Computed values

Crystal  Case  Theory  Remark  Result
amorphous form of Ga2O3  Ga atom (bonded to 4 O; 2.40 Å from the defect) at an O vacancy holding two H (charge 0; as two H on metals; the missing O was bonded to 3 Ga; nearest metals Ga at 1.7 Å, Ga at 2.1 Å, Ga at 2.9 Å, Ga at 3.2 Å and Ga at 3.5 Å)  LAK on r2SCAN geometries  such values missed their lab check; a learned potential made the glass  quadrupole interaction constant C_Q of the ⁷¹Ga nucleus -17.9 MHz
amorphous gallium-zinc oxide (2:1 Ga:Zn)  Ga atom (bonded to 4 O; 3.81 Å from the defect) at an O vacancy (charge +2; the missing O was bonded to 2 Ga and 1 Zn; nearest metals Ga at 2.0 Å, Ga at 2.4 Å, Zn at 2.9 Å, Ga at 3.0 Å and Zn at 3.7 Å)  r2SCAN  such values missed their lab check; a learned potential made the glass; includes a lasting rearrangement of the glass  quadrupole interaction constant C_Q of the ⁷¹Ga nucleus 22.5 MHz; EFG asymmetry parameter η 0.43
amorphous gallium-zinc oxide (5:1 Ga:Zn)  Ga atom (bonded to 4 O; 3.28 Å from the defect) at an O vacancy (charge +2; the missing O was bonded to 3 Ga; nearest metals Ga at 1.8 Å, Ga at 1.9 Å, Ga at 2.6 Å, Ga at 3.2 Å and Ga at 3.3 Å)  LAK on r2SCAN geometries  such values missed their lab check; a learned potential made the glass; includes a lasting rearrangement of the glass; the sign means little, as η is near 1  quadrupole interaction constant C_Q of the ⁷¹Ga nucleus 14.6 MHz
amorphous indium-gallium oxide (2:1 In:Ga)  Ga atom (bonded to 4 O; 3.37 Å from the defect) at interstitial H (charge -1; as H on metal; nearest metals Ga at 1.6 Å, In at 2.5 Å, In at 2.8 Å, In at 3.0 Å and Ga at 3.2 Å)  HSE06 on r2SCAN geometries  such values missed their lab check; a learned potential made the glass; usually not the lowest form at this charge  quadrupole interaction constant C_Q of the ⁷¹Ga nucleus 28.3 MHz
amorphous multicomponent oxide with In, Ga and Zn cations in a mole ratio of 1:1:2  Ga atom (bonded to 4 O and 1 H; to 4 O without the defect; 1.76 Å from the defect) at interstitial H (charge -1; as H on metal; nearest metals Zn at 1.6 Å, Ga at 1.8 Å, Zn at 2.9 Å, Ga at 3.0 Å and Ga at 3.3 Å)  HSE06 on r2SCAN geometries  such values missed their lab check; a learned potential made the glass; usually not the lowest form at this charge; includes a lasting rearrangement of the glass  quadrupole interaction constant C_Q of the ⁷¹Ga nucleus -11.3 MHz
amorphous In-Ga oxide (In:Ga = 1:5)  Ga atom (bonded to 4 O at 1.84 to 1.87 Å), defect-free, quenched sample 6  HSE06 on r2SCAN geometries  such values missed their lab check; a learned potential made the glass  quadrupole interaction constant C_Q of the ⁷¹Ga nucleus -17.8 MHz
amorphous Ga-Zn oxide (Ga:Zn = 1:1)  Ga atom (bonded to 4 O; 2.99 Å from the defect) at interstitial H (charge -1; as H on metal; nearest metals Zn at 1.6 Å, Zn at 1.6 Å, Ga at 2.7 Å, Ga at 3.0 Å and Ga at 3.4 Å)  LAK on r2SCAN geometries  such values missed their lab check; a learned potential made the glass; usually not the lowest form at this charge; includes a lasting rearrangement of the glass  quadrupole interaction constant C_Q of the ⁷¹Ga nucleus 17.2 MHz
amorphous multicomponent oxide with In, Ga and Zn cations in a mole ratio of 3:2:1  Ga atom (bonded to 5 O; 4.00 Å from the defect) at interstitial H (charge -1; as a hydroxyl; nearest metals Ga at 2.4 Å, In at 2.5 Å, In at 2.8 Å, In at 3.0 Å and In at 3.6 Å)  r2SCAN  such values missed their lab check; a learned potential made the glass; it may ionize in a larger cell; metals trap two of the electrons, and in HSE06 such forms are almost never as stable as charge +1  quadrupole interaction constant C_Q of the ⁷¹Ga nucleus 23.3 MHz; EFG asymmetry parameter η 0.89
amorphous multicomponent oxide with In, Ga and Zn cations in a mole ratio of 4:2:3  Ga atom (bonded to 4 O; 2.71 Å from the defect) at an O vacancy with one H 3.7 Å away (charge -1; as H on metal; the missing O was bonded to 1 In, 1 Ga and 2 Zn; the metals nearest to the vacant site are Zn at 1.6 Å, In at 2.0 Å, In at 2.2 Å, Zn at 2.3 Å and Ga at 3.0 Å)  LAK on r2SCAN geometries  such values missed their lab check; a learned potential made the glass; it may ionize in a larger cell; metals trap two of the electrons, and in HSE06 such forms are almost never as stable as charge +1  quadrupole interaction constant C_Q of the ⁷¹Ga nucleus 20.3 MHz
amorphous indium-gallium oxide (1:2 In:Ga)  Ga atom (bonded to 5 O; 3.64 Å from the defect) at an O vacancy holding one H (charge +1; as H on metal; the missing O was bonded to 3 Ga; nearest metals Ga at 1.9 Å, Ga at 1.9 Å, Ga at 2.6 Å, In at 3.2 Å and Ga at 3.3 Å)  LAK on r2SCAN geometries  such values missed their lab check; a learned potential made the glass  quadrupole interaction constant C_Q of the ⁷¹Ga nucleus -17.3 MHz
amorphous gallium-zinc oxide (1:5 Ga:Zn)  Ga atom (bonded to 4 O at 1.81 to 1.93 Å), pristine structure from quench run 3  r2SCAN  such values missed their lab check; a learned potential made the glass  quadrupole interaction constant C_Q of the ⁷¹Ga nucleus -19.7 MHz; EFG asymmetry parameter η 0.79
amorphous Ga-Zn oxide (Ga:Zn = 1:2)  Ga atom (neighbours O at 1.90, 1.91, 1.97 and 2.08 Å; H at 1.59 Å; nearest metal Ga at 2.90 Å; 1.59 Å from the defect) at an O vacancy holding two H (charge +2; as one H on metal and a hydroxyl; the missing O was bonded to 2 Ga and 1 Zn; nearest metals Ga at 1.9 Å, Ga at 1.9 Å, Ga at 2.9 Å, Zn at 3.0 Å and Zn at 3.3 Å)  r2SCAN  such values missed their lab check; a learned potential made the glass  quadrupole interaction constant C_Q of the ⁷¹Ga nucleus 16.7 MHz; EFG asymmetry parameter η 0.86
amorphous multicomponent oxide with In, Ga and Zn cations in a mole ratio of 1:2:1  Ga atom (neighbours O at 1.90, 1.91, 1.94 and 2.12 Å; H at 1.58 Å; nearest metal Zn at 2.90 Å; 1.58 Å from the defect) at an O vacancy with one H 3.5 Å away (charge -1; as H on metal; the missing O was bonded to 1 In and 2 Ga; the metals nearest to the vacant site are In at 1.5 Å, Ga at 1.7 Å, In at 2.6 Å, Ga at 2.9 Å and Ga at 3.2 Å)  r2SCAN  such values missed their lab check; a learned potential made the glass; metals trap two of the electrons, and in HSE06 such forms are almost never as stable as charge +1  quadrupole interaction constant C_Q of the ⁷¹Ga nucleus -17.5 MHz; EFG asymmetry parameter η 0.39
amorphous indium-gallium oxide (1:1 In:Ga)  Ga atom (bonded to 5 O at 1.83 to 2.13 Å), pristine structure from quench run 6  r2SCAN  such values missed their lab check; a learned potential made the glass  quadrupole interaction constant C_Q of the ⁷¹Ga nucleus -13.2 MHz; EFG asymmetry parameter η 0.85
amorphous multicomponent oxide with In, Ga and Zn cations in a mole ratio of 2:3:1  Ga atom (neighbours O at 1.83, 1.84 and 1.85 Å; H at 1.62 Å; nearest metal Ga at 3.19 Å; 1.62 Å from the defect) at an O vacancy holding one H (charge +1; as H on metal; the missing O was bonded to 2 In and 2 Ga; nearest metals Ga at 1.9 Å, In at 2.3 Å, Ga at 2.5 Å, In at 2.8 Å and Ga at 3.6 Å)  r2SCAN  such values missed their lab check; a learned potential made the glass  quadrupole interaction constant C_Q of the ⁷¹Ga nucleus 3.1 MHz; EFG asymmetry parameter η 0.71
amorphous multicomponent oxide with In, Ga and Zn cations in a mole ratio of 1:3:6  Ga atom (bonded to 4 O; 3.55 Å from the defect) at interstitial H (charge +1; as a hydroxyl; nearest metals Ga at 2.2 Å, Zn at 2.3 Å, Zn at 2.3 Å, Zn at 2.7 Å and Zn at 2.8 Å)  HSE06 on r2SCAN geometries  such values missed their lab check; a learned potential made the glass; includes a lasting rearrangement of the glass  quadrupole interaction constant C_Q of the ⁷¹Ga nucleus 17.8 MHz
amorphous multicomponent oxide with In, Ga and Zn cations in a mole ratio of 4:1:1  Ga atom (bonded to 4 O; 2.97 Å from the defect) at interstitial H (charge -1; as H on metal; nearest metals Zn at 1.6 Å, In at 1.9 Å, Ga at 2.8 Å, In at 2.9 Å and Ga at 3.0 Å)  LAK on r2SCAN geometries  such values missed their lab check; a learned potential made the glass; usually not the lowest form at this charge; includes a lasting rearrangement of the glass; the sign means little, as η is near 1  quadrupole interaction constant C_Q of the ⁷¹Ga nucleus 15.7 MHz
amorphous multicomponent oxide with In, Ga and Zn cations in a mole ratio of 5:1:6  Ga atom (bonded to 3 O; to 4 O without the defect; 1.53 Å from the defect) at an O vacancy holding one H (charge -1; as H on metal; the missing O was bonded to 1 In, 1 Ga and 2 Zn; nearest metals Ga at 1.5 Å, Zn at 1.9 Å, In at 2.0 Å, Zn at 2.7 Å and Zn at 2.8 Å)  r2SCAN  such values missed their lab check; a learned potential made the glass; it may ionize in a larger cell; metals trap two of the electrons, and in HSE06 such forms are almost never as stable as charge +1  quadrupole interaction constant C_Q of the ⁷¹Ga nucleus 15.2 MHz; EFG asymmetry parameter η 0.23
amorphous multicomponent oxide with In, Ga and Zn cations in a mole ratio of 1:4:1  Ga atom (bonded to 5 O at 1.90 to 1.98 Å), pristine structure from quench run 3  HSE06 on r2SCAN geometries  such values missed their lab check; a learned potential made the glass  quadrupole interaction constant C_Q of the ⁷¹Ga nucleus 16.3 MHz
amorphous In-Ga-Zn oxide (In:Ga:Zn = 1:1:4)  Ga atom (bonded to 4 O; 3.72 Å from the defect) at an O vacancy holding one H (charge -1; as H on metal; the missing O was bonded to 1 Ga and 2 Zn; nearest metals Ga at 1.6 Å, Zn at 1.7 Å, Zn at 2.3 Å, Zn at 3.1 Å and Zn at 3.2 Å)  r2SCAN  such values missed their lab check; a learned potential made the glass; metals trap two of the electrons, and in HSE06 such forms are almost never as stable as charge +1  quadrupole interaction constant C_Q of the ⁷¹Ga nucleus 11.5 MHz; EFG asymmetry parameter η 0.34
InGaZnO4 (amorphous, quench rate = 270 K/ps)  Ga atom (bonded to 4 O; 3.47 Å from the defect) at an O vacancy with one H 3.5 Å away (charge -1; as H on metal; the missing O was bonded to 1 In and 3 Zn; the metals nearest to the vacant site are In at 1.6 Å, In at 1.8 Å, Zn at 2.0 Å, Zn at 3.6 Å and In at 3.9 Å)  HSE06 on r2SCAN geometries  such values missed their lab check; a learned potential made the glass; metals trap two of the electrons, and in HSE06 such forms are almost never as stable as charge +1; includes a lasting rearrangement of the glass  quadrupole interaction constant C_Q of the ⁷¹Ga nucleus -11.3 MHz